Calculations on H3O⁺-assisted hydrolysis of Sn(OH)3–OSn(OH)3 (a cluster mimicking SnO2) at the Sn–O bond in water (1 M etchant, +4 explicit H2O, hydrolytic cleavage) with LC-ωPBE-D3(BJ)/SMD//B3LYP-D4 (remark: this method missed its lab check; the change with temperature is unreliable; the metal has fewer neighbors than in many solids, so may react far more easily than its film; the metal may hold too few waters; ωB97M-V's barriers on metals are below measured ones; forms with a further bridge, which can be much lower, were left out) yield a log10 k (Eyring, per bond, k in s⁻¹, 80 °C, 1 M etchant) of 6.2 and a log10 k (Eyring, per bond, k in s⁻¹, 160 °C, 1 M etchant) of 7.4.
Calculations on the aqueous cleavage of the Si-Si bond of SiH3-SiH3 (a cluster model of silicon) by water (3 further explicit waters, in pure water, direct path with no adduct) with DLPNO-CCSD(T)/CBS//B3LYP-D4 plus ωB97M-V/SMD solvation (remark: this method missed its lab check; the change with temperature is unreliable) yield a log10 of the reaction rate per bond in 1/s from the Eyring equation for pure water at 80 °C of -10.4 and a log10 of the reaction rate per bond in 1/s from the Eyring equation for pure water at 160 °C of -7.4.
With LC-ωPBE-D3(BJ)/SMD//B3LYP-D4, we obtain for the aqueous cleavage of the Si-O bond of SiF3-OPO(OH)2 (a cluster model of phosphosilicate glass) by HF with H3O⁺ (1 M pre-complexed etchant, +3 explicit H2O, associative route) (remark: this method missed its lab check; the change with temperature is unreliable) a log₁₀(k_TST/s⁻¹) per bond (80 °C, [preassociated etchant] = 1 M) of 7.7.
Calculations on the aqueous cleavage of the Si-F bond of SiF3-F by HO2⁻ (keeping its O-O bond) (3 added explicit waters, c(etchant) = 1 mol/L, along the associative path) with LC-ωPBE-D3(BJ)/SMD//B3LYP-D4 (remark: this method missed its lab check; the change with temperature is unreliable) yield a log10 k (Eyring, per bond, k in s⁻¹, 80 °C, 1 M etchant) of 3.0.
With PBE0-D3(BJ)/SMD//B3LYP-D4, we obtain for the Si-N bond-breaking step in wet etching of SiCN (modeled by the Si(NH2)3-NHCH3 cluster) by liquid water (model with 3 extra explicit waters, reacting associatively in pure water) (remark: this method missed its lab check; the change with temperature is unreliable; ωB97M-V's Si-N barriers are far below those from measured etch rates) a log10 of the reaction rate per bond in 1/s from the Eyring equation for pure water at 80 °C of 2.6 and a log10 of the reaction rate per bond in 1/s from the Eyring equation for pure water at 160 °C of 3.0.
With PBE0-D3(BJ)/SMD//B3LYP-D4, we obtain for the aqueous cleavage of the Si-Si bond of SiH(GeH3)2-SiH3 (a cluster model of SiGe) by F⁻ (3 further explicit waters, etchant at 1 mol/L, associative path) (remark: this method missed its lab check; the change with temperature is unreliable) a log10 k (Eyring, per bond, k in s⁻¹, 80 °C, 1 M etchant) of -6.8.
Calculations on the aqueous cleavage of the Ge-O bond of Ge(GeH3)3-OGeH3 (a cluster model of germanium's native oxide) by water (pure water, 3 explicit water molecules added, direct reaction, no adduct formed) with PBE0-D3(BJ)/SMD//B3LYP-D4 (remark: this method missed its lab check; the change with temperature is unreliable) yield a log10 of the reaction rate per bond in 1/s from the Eyring equation for pure water at 80 °C of -3.5 and a log10 of the reaction rate per bond in 1/s from the Eyring equation for pure water at 160 °C of -2.1.
Calculations on the acidic hydrolysis of Si(OCH2CH3)3-OCH2CH3 at the Si-O bond by H3O⁺ in aqueous solution (3 added explicit waters, c(etchant) = 1 mol/L, along the associative path) with r²SCAN-D4/SMD//B3LYP-D4 (remark: this method missed its lab check; the change with temperature is unreliable; probably too high, as the hydronium must stay beside the bond) yield a log10 k (Eyring, per bond, k in s⁻¹, 80 °C, 1 M etchant) of -0.8 and a log10 k (Eyring, per bond, k in s⁻¹, 160 °C, 1 M etchant) of -0.1.
Calculations on Si–H bond scission by NH2O⁻(aq) in the Si(OSiH3)3–H cluster representing the native oxide of Si (3 added explicit waters, c(etchant) = 1 mol/L, along the associative path) with ωB97M-V/C-PCM//B3LYP-D4 (remark: this method missed its lab check; the change with temperature is unreliable) yield a log10 k (Eyring, per bond, k in s⁻¹, 80 °C, 1 M etchant) of 4.3.
Calculations on the reaction Si(OH)3-OSi(OH)3 + HO2⁻ (aq, Si-O cleavage, anion O-O bond kept, SiO2 cluster model) (3 added explicit waters, c(etchant) = 1 mol/L, along the associative path) with PBE0-D3(BJ)/SMD//B3LYP-D4 (remark: this method missed its lab check; the change with temperature is unreliable) yield a log10 k (Eyring, per bond, k in s⁻¹, 80 °C, 1 M etchant) of 3.2.
With r²SCAN-D4/SMD//B3LYP-D4, we obtain for H3PO4-facilitated water attack on cluster-modeled SiO2 (Si(OSiH3)2(OH)-OSiH3) with Si-O bond rupture in an aqueous medium (3 added explicit waters, c(etchant) = 1 mol/L, along the associative path) (remark: this method missed its lab check; the change with temperature is unreliable) a log10 k (Eyring, per bond, k in s⁻¹, 80 °C, 1 M etchant) of 2.5 and a log10 k (Eyring, per bond, k in s⁻¹, 160 °C, 1 M etchant) of 2.3.
Calculations on the aqueous oxidation of the Si-H bond of Si(SiH3)3-H (a cluster model of silicon) by H2O2 with H3O⁺ (+3 explicit H2O, [preassociated etchant] = 1 M, one-step oxidation) with ωB97M-V/C-PCM//B3LYP-D4 (remark: this method missed its lab check; the change with temperature is unreliable; probably too high, as this functional overestimates saddles with a long O-O bond) yield a log₁₀(k_TST/s⁻¹) per bond (80 °C, [preassociated etchant] = 1 M) of -8.8.
Calculations on neutral hydrolysis of the B-F bond of [BF3-F]⁻ in water (pure water, 3 explicit water molecules added, direct reaction, no adduct formed) with r²SCAN-D4/SMD//B3LYP-D4 (remark: this method missed its lab check; the change with temperature is unreliable) yield a log10 of the reaction rate per bond in 1/s from the Eyring equation for pure water at 80 °C of -6.7 and a log10 of the reaction rate per bond in 1/s from the Eyring equation for pure water at 160 °C of -3.9.
With PBE0-D3(BJ)/SMD//B3LYP-D4, we obtain for the aqueous cleavage of the Hf-O bond of Hf(OH)3-OZr(OH)3 (a cluster model of doped or mixed HfO2) by HF (3 further explicit waters, etchant at 1 mol/L, a path on which the metal first binds the new group) (remark: this method missed its lab check; the change with temperature is unreliable; the metal has fewer neighbors than in many solids, so may react far more easily than its film; the metal may hold too few waters; ωB97M-V's barriers on metals are below measured ones; forms with a further bridge, which can be much lower, were left out) a log10 k (Eyring, per bond, k in s⁻¹, 80 °C, 1 M etchant) of 4.0.
With PBE0-D3(BJ)/SMD//B3LYP-D4, we obtain for the cleavage of the Ga–P bond by HF in water for the Ga(OH)2(H2O)-PH2 cluster model of GaP (no further explicit waters, etchant at 1 mol/L, a path on which the metal first binds the new group) (remark: this method missed its lab check; the change with temperature is unreliable; the metal has fewer neighbors than in many solids, so may react far more easily than its film; the metal may hold too few waters; ωB97M-V's barriers on metals are below measured ones) a log10 k (Eyring, per bond, k in s⁻¹, 80 °C, 1 M etchant) of 2.8.
Calculations on the aqueous cleavage of the Si-N bond of SiF3-NHSiH3 (a cluster model of silicon nitride) by acetic acid (3 added explicit waters, c(etchant) = 1 mol/L, along the associative path) with r²SCAN-D4/SMD//B3LYP-D4 (remark: this method missed its lab check; the change with temperature is unreliable; ωB97M-V's Si-N barriers are far below those from measured etch rates) yield a log10 k (Eyring, per bond, k in s⁻¹, 80 °C, 1 M etchant) of 7.1.